compound  symmetry  case  functional  result
cubic Ir1 Mg1 Ti2  Fm-3m, No. 225  constrained to the MgSc2Ir lattice  PBEsol  density of states within about 0.2 eV of the Fermi level 1.320 states/eV per atom; mean Fermi velocity 1.788 10⁵ m/s; Drude plasma energy (mean over directions) 2.571 eV; resistivity times mean free path, ρλ (mean over directions) 13.97 10⁻¹⁶ Ω m²
tetragonal Al1 Nb1 Rh1 Ru1  I-4m2, No. 119  constrained to the NbRuNiAl lattice  r2SCAN  mean distance to the nearest neighbour 2.653 Å; mean distance from the Rh site to its 12 nearest neighbours 2.717 Å